First-principles data

At the r2SCAN+rVV10, against HSE06's band edges level, interstitial H in PrSbO4 (P21/c) (remark: 4f levels left out) shows a distance of the deepest charge transition level from the closer band edge of 0.56 eV, a defect donor level below the conduction band edge of 0.56 eV and a formation energy of H_i⁺ at the VBM of -2.42 eV.